A neutral missing strontium atom in SrMoF6 (space group #225) (32-atom supercell, elemental reference states) was studied in PBEsol, where its ΔE_f equals 5.9 eV. Within rev-vdW-DF2, a neutral cobalt antisite on the aluminum site in CoAlSi (space group #216) (24-atom supercell, elemental reference states) (remark: doubtful: it includes the strain energy of another functional's geometry) is found to have a ΔE_f of 0.4 eV. Within HSE06, a neutral arsenic self-interstitial in BaSbAsO6 (space group #149) (27-atom supercell, elemental reference states) (remark: doubtful: it includes the strain energy of another functional's geometry) is found to have a ΔE_f of 4.8 eV. A neutral phosphorus antisite on the nickel site in MgNi4P2 (space group #136) (28-atom supercell, elemental reference states) was studied in HSE06 (remark: doubtful: it includes the strain energy of another functional's geometry), where its ΔE_f equals 1.0 eV. A neutral magnesium antisite on the gold site (site 3 of 3) in Sr2MgAu4Ge3 (space group #115) (30-atom supercell, elemental reference states) was studied in HSE06 (remark: doubtful: it includes the strain energy of another functional's geometry), where its ΔE_f equals 1.3 eV. Within PBEsol, a neutral missing gallium atom (site 6 of 6) in Ga6AlSb7 (space group #8) (42-atom supercell, elemental reference states) is found to have a ΔE_f of 1.9 eV. A neutral phosphorus antisite on the antimony site (site 2 of 2) in Al7P2As3Sb2 (space group #160) (56-atom supercell, elemental reference states) was studied in r²SCAN+D3(BJ) (remark: doubtful: it includes the strain energy of another functional's geometry), where its ΔE_f equals -1.1 eV. Within vdW-DF3-opt2, a neutral antimony self-interstitial in GaAlAsSb (space group #160) (32-atom supercell, elemental reference states) (remark: doubtful: it includes the strain energy of another functional's geometry) is found to have a ΔE_f of 2.9 eV. A neutral F interstitial in In7As5Sb2 (space group Cm) (42-atom cell, from the pure elements) was studied in r2SCAN, where its ΔE_f equals -2.5 eV. Within MACE-MPA-0 (machine-learned potential), a neutral Li interstitial in Ba2ZrSnO6 (space group Fm-3m) (40-atom cell, from the pure elements) is found to have a ΔE_f of 0.7 eV. Within PET-OMat-S+D3(BJ) (machine-learned potential), a neutral missing nitrogen atom (next to 2 In, 3 Sc and 1 Y) in YSc3In2N6 (space group #38) (24-atom supercell, elemental reference states) is found to have a ΔE_f of 2.4 eV. A neutral Na-on-Sn antisite in Na2CdSnO4 (space group P2/m) (32-atom cell, from the pure elements) was studied in r²SCAN+D3(BJ), where its ΔE_f equals 5.4 eV. A neutral missing carbon atom (next to 1 Nb and 5 Ta) in TiTa3NbC5 (space group #8) (30-atom supercell, elemental reference states) was studied in PET-OMat-S (machine-learned potential), where its ΔE_f equals 0.3 eV. A neutral La vacancy in La2Ni4GeSi3 (space group P-4m2) (30-atom cell, from the pure elements) was studied in LDA (remark: doubtful: it includes the strain energy of another functional's geometry), where its ΔE_f equals 5.0 eV. A neutral missing tellurium atom in Pd7Te (space group #225) (32-atom supercell, Te-rich conditions) was studied in SG4, where its ΔE_f equals 2.6 eV. A neutral O interstitial in La2Rh3AuGa4 (space group P-4m2) (30-atom cell, from the pure elements) was studied in r2SCAN, where its ΔE_f equals -3.1 eV. A neutral Se-on-S antisite (site 3 of 4) in W3MoS4Se2Te2 (space group P3m1) (48-atom cell, from the pure elements) was studied in PBEsol (remark: doubtful: it includes the strain energy of another functional's geometry), where its ΔE_f equals 0.5 eV. A neutral tantalum self-interstitial in Ba3TaSn2O9 (space group #123) (30-atom supercell, elemental reference states) was studied in PBEsol, where its ΔE_f equals 4.1 eV. Within HSE06, a neutral missing lanthanum atom (site 1 of 2) in CaLa4Te5 (space group #139) (50-atom supercell, elemental reference states) (remark: doubtful: it includes the strain energy of another functional's geometry) is found to have a ΔE_f of 1.4 eV. Within r²SCAN+D3(BJ)-ATM, a neutral missing silicon atom in Sr3VSi2O8 (space group #164) (42-atom supercell, elemental reference states) is found to have a ΔE_f of 5.5 eV. A neutral interstitial hydrogen atom in ZrVO4 (space group #13) (24-atom supercell, elemental reference states) was studied in HSE06 (remark: doubtful: it includes the strain energy of another functional's geometry), where its ΔE_f equals 0.1 eV. Within PET-OMat-S (machine-learned potential), a neutral silver antisite on the niobium site in Ag3NbSe2Te2 (space group #35) (32-atom supercell, elemental reference states) is found to have a ΔE_f of 4.3 eV. Within r²SCAN+D4, a neutral O interstitial in InGaSeTe (space group P3m1) (36-atom cell, from the pure elements) is found to have a ΔE_f of -2.1 eV. A neutral sulfur self-interstitial in Sn5S6Se4 (space group #164) (45-atom supercell, elemental reference states) was studied in r²SCAN+D3(BJ), where its ΔE_f equals 1.1 eV. A neutral Zn-on-Ge antisite in Cu9Zn2Ge (space group P4/mmm) (48-atom cell, from the pure elements) was studied in MS-B86bl (remark: doubtful: it includes the strain energy of another functional's geometry), where its ΔE_f equals -0.1 eV. A neutral magnesium antisite on the silver site in MgAg2GeTe4 (space group #121) (32-atom supercell, elemental reference states) was studied in MS2 (remark: doubtful: it includes the strain energy of another functional's geometry), where its ΔE_f equals -1.2 eV. A neutral Ag vacancy in Sr3Ag2 (space group R-3) (30-atom cell, Ag-rich) was studied in MACE-MPA-0 (machine-learned potential), where its ΔE_f equals 0.8 eV. Within r2SCAN, a neutral H interstitial in RbKAuP (space group Ama2) (32-atom cell, from the pure elements) is found to have a ΔE_f of 1.1 eV. Within r2SCAN, a neutral yttrium antisite on the indium site (next to 6 Pd) in YPtPdIn (space group #164) (32-atom supercell, elemental reference states) is found to have a ΔE_f of 0.1 eV. A neutral vanadium antisite on the iron site in VRuFePt (space group #47) (32-atom supercell, elemental reference states) was studied in r2SCAN (remark: doubtful), where its ΔE_f equals -0.6 eV. Within r2SCAN, a neutral Ni vacancy (site 3 of 3) in MoNi7 (space group P-6m2) (24-atom cell, Mo-rich) is found to have a ΔE_f of 1.7 eV. A neutral missing carbon atom (site 1 of 2) in Hf8C3N3S2 (space group #164) (48-atom supercell, elemental reference states) was studied in HSE06 (remark: doubtful: it includes the strain energy of another functional's geometry), where its ΔE_f equals 1.4 eV.